MgSe2O6F2 (P-3) was studied in r2SCAN+rVV10 shifted to the HSE06 gap, where its RI (long-wavelength limit) equals 1.61, its electronic part of the relative permittivity (εel) equals 2.60, its n at 589 nm equals 1.63, its optical anisotropy Δn in the long-wavelength limit equals 0.110, its Δn(589 nm) equals 0.116 and its Abbe's number equals 53.
Within r2SCAN, BaNi2Al (Pmmn) is found to have a plasma frequency ωp of 3.42 eV, an RMS Fermi velocity of 4.81 ×10⁵ m/s, a ρλ of 21.3 ×10⁻¹⁶ Ω m², a plasma frequency along the direction where it is lowest of 1.51 eV, a largest principal value of ωp of 4.49 eV and a ρλ product along the best axis of 13.3 ×10⁻¹⁶ Ω m².
Within r2SCAN+rVV10, K2AuAsS4 (P21/m) is found to have an electron mass parallel to the b-axis of 0.22 m0, an electron effective mass at 11° from [101] of 0.66 m0 and an electron effective mass at 10° from [10−1] of 0.86 m0.
Zr3Ni20B6 (Fm-3m) was studied in r2SCAN (remark: metallic, and in good metals electrons carry most of the heat), where its Pugh ratio (K/G) equals 2.61, its speed of longitudinal sound waves equals 6.52 km s⁻¹, its transverse elastic wave velocity vt equals 3.28 km s⁻¹, its average sound velocity equals 3.68 km s⁻¹, its characteristic Debye temperature Θ equals 504 K and its minimum lattice contribution to the thermal conductivity equals 1.5 W/(m K).